Formula & Theory & Remark & Upper bound on log10 k$_{HPL}$ at 100 °C (k in cm³/molecule/s) & Upper bound on log10 k$_{HPL}$ at 200 °C (k in cm³/molecule/s) & Upper bound on log10 k$_{HPL}$ at 300 °C (k in cm³/molecule/s) & Upper bound on log10 k$_{HPL}$ at 400 °C (k in cm³/molecule/s) \\
\hline
exchange reaction Ti(C$_2$H$_5$)F$_3$(g) + Zn(C$_2$H$_5$)$_2$(g) → Ti(C$_2$H$_5$)$_2$F$_2$(g) + Zn(C$_2$H$_5$)F(g) & collision-limit rate theory on PBE0-D3(BJ)//ωB97X-D3(BJ) & not checked against measurements; no saddle was found, and the real rate may be far lower & -22.3 & -19.6 & -17.8 & -16.5 \\